DFT results

TiAg (P4/mmm) / DFT-r2SCAN / density ρ: 7.710 g cm⁻³ / mean nearest-neighbour (NN) spacing: 2.809 angstrom
Al₃Cr₄Hf (P4/mmm) / PET-OMat-S (machine-learned potential) / formation enthalpy: 0.03 eV atom⁻¹
SrCu3O4 (Pm-3n) / DFT-PBEsol / formation enthalpy: -1.19 eV atom⁻¹
Cu₇Pt₃ (Cm) / DFT-PBEsol / density ρ: 13.59 g cm⁻³ / mean nearest-neighbour (NN) spacing: 2.519 angstrom / lattice parameter along the a axis: 15.57 angstrom / cell parameter along the b axis: 2.674 angstrom / lattice constant c: 6.208 angstrom / lattice angle β of the conventional cell: 103.0 degrees